According to PBEsol, MgMoF₆ (P3̄1c) (+1.6% biaxial strain in the (0001) plane) has a magnetic moment of 0.2 μB/atom.
At the r2SCAN level, Sr₃NiN₂O (P4/mmm) (+0.75% biaxial strain in the (001) plane) shows a magnetic moment of 0.0 μB/atom.